Computed values

| formula | case | theory | remark | result |
|---|---|---|---|---|
| Ti-doped m-Hf0.5Zr0.5O2 (P21/c), 6.25 cat% Ti | in-plane lattice fixed to the polar phase's (111) plane at +3% biaxial strain, most stable orientation of this phase, one Hf15Zr15Ti2O64 special quasirandom structure | r2SCAN+rVV10 | - | effective coordination number of Ti 5.9; mean interatomic distance from Ti to its bonded neighbors 2.022 Å; effective coordination number of Hf 6.7; mean interatomic distance from Hf to its bonded neighbors 2.129 Å; effective coordination number of Zr 6.7; mean interatomic distance from Zr to its bonded neighbors 2.140 Å |
| (Al, Nb) co-doped Ruddlesden-Popper Sr4Ti3O10 (1 Al and 1 Nb on Ti sites per 2 formula units) | lowest arrangement found, stress-free, space group Cmmm | r2SCAN+rVV10 | not checked against measurements | effective coordination number of Ti 6; maximum atomic displacement of Ti relative to its ideal position 0.10 Å; ⟨Al–X⟩ bond length 1.918 Å; shortest bond distance involving aluminum 1.907 Å; effective coordination number of Al 6; maximum atomic displacement of Al relative to its ideal position 0.00 Å |
| Ruddlesden-Popper Sr3Ti2O7 | (001) film clamped to the lattice of SrRuO3, space group I4/mmm | r2SCAN+rVV10 | not checked against measurements | effective coordination number of Ti 6; maximum atomic displacement of Ti relative to its ideal position 0.04 Å; maximum atomic displacement of O relative to its ideal position 0.05 Å |
| perovskite BaTiO3 | (111) film at 0% biaxial strain, space group Cm | r2SCAN+rVV10 | not checked against measurements; functionals give different space groups | effective coordination number of Ti 5.2; maximum atomic displacement of Ti relative to its ideal position 0.18 Å; maximum atomic displacement of O relative to its ideal position 0.03 Å |
| non-polar orthorhombic Hf0.5Zr0.5O2 (space group Pbcn) doped with 6.25 cat.% Ti | fully relaxed, single Hf15Zr15Ti2O64 SQS | r2SCAN+rVV10 | - | effective coordination number of Ti 5.6; mean interatomic distance from Ti to its bonded neighbors 1.967 Å; effective coordination number of Hf 5.8; mean interatomic distance from Hf to its bonded neighbors 2.079 Å; effective coordination number of Zr 5.8; mean interatomic distance from Zr to its bonded neighbors 2.095 Å |
| (001) SrTiO3/SrHfO3 perovskite SL | 1 then 1 cation planes per repeat, zero-stress cell, Pc (No. 7) | r2SCAN+rVV10 | not checked against measurements; its symmetry isn't settled | effective coordination number of Ti 5.5; maximum atomic displacement of Ti relative to its ideal position 0.14 Å; ⟨Hf–X⟩ bond length 2.062 Å; shortest bond distance involving hafnium 2.045 Å; effective coordination number of Hf 6; maximum atomic displacement of Hf relative to its ideal position 0.03 Å |
| perovskite SrTiO3 with 1 substitutional Sc_Ti and 1 interstitial H in 4 formula units | lowest-energy configuration found, zero stress, space group P1 | r2SCAN+rVV10 | not checked against measurements | effective coordination number of Ti 5.6; maximum atomic displacement of Ti relative to its ideal position 0.20 Å; ⟨Sc–X⟩ bond length 2.096 Å; shortest bond distance involving scandium 2.058 Å; effective coordination number of Sc 6; maximum atomic displacement of Sc relative to its ideal position 0.07 Å |
| antipolar Pbca Hf0.5Zr0.5O2 co-doped with 6.25% Gd and 3.12% Ti on the cation sublattice and charge-compensated by 1.56% vacancies on the O sublattice | fully relaxed, single Zr15Hf14Gd2TiO63 SQS | r2SCAN+rVV10 | - | effective coordination number of Ti 5.5; mean interatomic distance from Ti to its bonded neighbors 1.966 Å; effective coordination number of O 3.3; mean interatomic distance from O to its bonded neighbors 2.134 Å |
| tetragonal (P42/nmc) ZrO2 with Ti on 6.25% of the cation sites | clamped to the polar phase's (111) plane at +2% biaxial strain, in its own lowest orientation, one quasi-random Zr30Ti2O64 cell | r2SCAN+rVV10 | the tetragonal cell is distorted, and is tetragonal only on average | effective coordination number of Ti 4.9; mean interatomic distance from Ti to its bonded neighbors 1.932 Å; effective coordination number of Zr 6.3; mean interatomic distance from Zr to its bonded neighbors 2.139 Å; effective coordination number of O 3.1; mean interatomic distance from O to its bonded neighbors 2.122 Å |
| Ti-doped m-ZrO2 (P21/c), 12.5 cat% Ti | in-plane lattice fixed to the polar phase's (111) plane at 0% biaxial strain, most stable orientation of this phase, one Zr28Ti4O64 special quasirandom structure | r2SCAN+rVV10 | the monoclinic phase is strongly distorted | effective coordination number of Ti 5.3; mean interatomic distance from Ti to its bonded neighbors 1.965 Å; effective coordination number of Zr 6.2; mean interatomic distance from Zr to its bonded neighbors 2.123 Å; effective coordination number of O 3.1; mean interatomic distance from O to its bonded neighbors 2.101 Å |
| TiO2 in the rutile structure with Al on 2 of the Ti sites and 1 O site left vacant in 16 formula units | lowest arrangement found, (110) film strained 50% of the way to the lattice of RuO2, space group Cm | r2SCAN+rVV10 | not checked against measurements; the rutile cell can't hold a distortion that may lower it; for one orientation of the dopants | effective coordination number of Ti 5.5; maximum atomic displacement of Ti relative to its ideal position 0.42 Å; maximum atomic displacement of O relative to its ideal position 0.19 Å |
| perovskite (BaTiO3)_8 containing 5 substitutional Zr at Ti positions | one quasi-random cell, stress-free, space group Amm2 | r2SCAN+rVV10 | not checked against measurements; functionals give different space groups | effective coordination number of Ti 4.9; maximum atomic displacement of Ti relative to its ideal position 0.20 Å; ⟨Zr–X⟩ bond length 2.089 Å; shortest bond distance involving zirconium 2.035 Å; effective coordination number of Zr 5.9; maximum atomic displacement of Zr relative to its ideal position 0.05 Å |